Calculated properties

formula	space group	theory	cell volume per atom [A^3/atom]
Cu₂Nb	I4/mmm	MACE-MPA-0 (machine-learned potential)	14.1
HgZnSe₂	P4̄m2	PBEsol+U	25.6